Computed values

| compound | method | interfacial energy γ [J/m2] |
|---|---|---|
| PdZn on top of 4H-SiC (0001) | r²SCAN | 1.78 |